Calculated properties

V4(BO4)(PO4) [F-43m] (double counting: following, bands: pbesol, kelvin: 600) was studied in PBEsol+DMFT at 600 K, where its fraction of states at the poorer edge of the gap from a single magnetic species in dynamical mean-field theory equals 85 %.

Within PBEsol+DMFT at 600 K, TaRuBa₂O₆ [Fm3̄m] (double counting: following, bands: pbesol, kelvin: 600) is found to have a fraction of states at the poorer edge of the gap from a single magnetic species in dynamical mean-field theory of 76 %.

Within r2SCAN+DMFT at 600 K, Ti₂CaO₄ [Pmmn] (double counting: following, bands: r2scan, kelvin: 600) is found to have a fraction of states at the poorer edge of the gap from a single magnetic species in dynamical mean-field theory of 0.00 %.

Within r2SCAN+DMFT at 600 K, Al₃NiO₅ [P2/m] (double counting: following, bands: r2scan, kelvin: 600) is found to have a fraction of states at the poorer edge of the gap from a single magnetic species in dynamical mean-field theory of 0.00 %.

Within r2SCAN+DMFT at 600 K, AlMn₄F₁₅ [C2/c] (double counting: following, bands: r2scan, kelvin: 600) is found to have a fraction of states at the poorer edge of the gap from a single magnetic species in dynamical mean-field theory of 82 %.

Within r2SCAN+DMFT at 600 K, Ti₂O₃ [Pbcn] (double counting: following, bands: r2scan, kelvin: 600) is found to have a fraction of states at the poorer edge of the gap from a single magnetic species in dynamical mean-field theory of 0.00 %.

Within PBEsol+DMFT at 600 K, O3-VNaO₂ (double counting: following, bands: pbesol, kelvin: 600) is found to have a fraction of states at the poorer edge of the gap from a single magnetic species in dynamical mean-field theory of 86 %.

bixbyite-type Ni₂O₃ (double counting: following, bands: r2scan, kelvin: 600) was studied in r2SCAN+DMFT at 600 K, where its fraction of states at the poorer edge of the gap from a single magnetic species in dynamical mean-field theory equals 0.00 %.

NiBO₂ [I4̄2d] (double counting: following, bands: r2scan, kelvin: 600) was studied in r2SCAN+DMFT at 600 K, where its fraction of states at the poorer edge of the gap from a single magnetic species in dynamical mean-field theory equals 0.00 %.

Ti₅O₈ [Cmcm] (double counting: following, bands: r2scan, kelvin: 600) was studied in r2SCAN+DMFT at 600 K, where its fraction of states at the poorer edge of the gap from a single magnetic species in dynamical mean-field theory equals 0.00 %.

Mn₂F₅ [P1̄] (double counting: following, bands: r2scan, kelvin: 600) was studied in r2SCAN+DMFT at 600 K, where its fraction of states at the poorer edge of the gap from a single magnetic species in dynamical mean-field theory equals 84 %.

Within PBEsol+DMFT at 600 K, FeO [Immm] is found to have a fraction of states at the poorer edge of the gap from a single magnetic species in dynamical mean-field theory of 0.00 %.

V2SiO4 [Pnma] was studied in r2SCAN+DMFT at 600 K, where its fraction of states at the poorer edge of the gap from a single magnetic species in dynamical mean-field theory equals 0.00 %.